formula & space group & theory & result \\
\hline
LiRb₂Cl₃ & Cmcm & r2SCAN+rVV10 & mean atoms-in-molecules (AIM) charge on Rb 0.85 e; mean atoms-in-molecules (AIM) charge on Li 0.90 e; mean atoms-in-molecules (AIM) charge on Cl -0.87 e \\
BaFe2S3 & Pm & r2SCAN & mean atoms-in-molecules (AIM) charge on Ba 1.56 e; mean atoms-in-molecules (AIM) charge on Fe 0.88 e; mean atoms-in-molecules (AIM) charge on S -1.11 e \\
GaPt₅Sb & P4/mmm & r2SCAN & mean atoms-in-molecules (AIM) charge on Pt -0.39 e; mean atoms-in-molecules (AIM) charge on Ga 1.03 e; mean atoms-in-molecules (AIM) charge on Sb 0.91 e \\
C₂H₆NO₄RbS₂ & P2₁/c & r2SCAN+rVV10 & mean atoms-in-molecules (AIM) charge on Rb 0.91 e; mean atoms-in-molecules (AIM) charge on C -0.22 e; mean atoms-in-molecules (AIM) charge on O -1.41 e; mean atoms-in-molecules (AIM) charge on N -1.79 e; mean atoms-in-molecules (AIM) charge on H 0.10 e; mean atoms-in-molecules (AIM) charge on S 3.17 e \\
PtPd₂Ge & P4/mmm & r2SCAN & mean atoms-in-molecules (AIM) charge on Pd -0.08 e; mean atoms-in-molecules (AIM) charge on Pt -0.46 e; mean atoms-in-molecules (AIM) charge on Ge 0.63 e \\
Sc₂CeTl₃S₆ & C2/m & r2SCAN+rVV10 & mean atoms-in-molecules (AIM) charge on Tl 0.61 e; mean atoms-in-molecules (AIM) charge on Ce 1.86 e; mean atoms-in-molecules (AIM) charge on Sc 1.87 e; mean atoms-in-molecules (AIM) charge on S -1.24 e \\
ZnFrI₃ & Cmc2₁ & r2SCAN+rVV10 & mean atoms-in-molecules (AIM) charge on Fr 0.84 e; mean atoms-in-molecules (AIM) charge on Zn 0.80 e; mean atoms-in-molecules (AIM) charge on I -0.55 e \\
BaCsSb & P6₃/mmc & r2SCAN+rVV10 & mean atoms-in-molecules (AIM) charge on Cs 0.62 e; mean atoms-in-molecules (AIM) charge on Ba 1.26 e; mean atoms-in-molecules (AIM) charge on Sb -1.87 e \\